* reaction WO2Cl2(g) + 2 H2(g) + 2/3 NH3(g) → W(s) + 1/3 N2(g) + 2 HCl(g) + 2 H2O(g): RPBE//rev-vdW-DF2 (remark: this method missed its lab check, putting depositions too far uphill) ΔE_el for the reaction 1.53 eV, reaction Gibbs energy at 200 °C with all gaseous species at partial pressures of 1 bar 1.18 eV, reaction Gibbs energy at 300 °C with all gaseous species at partial pressures of 1 bar 1.07 eV, reaction Gibbs energy at 400 °C with all gaseous species at partial pressures of 1 bar 0.97 eV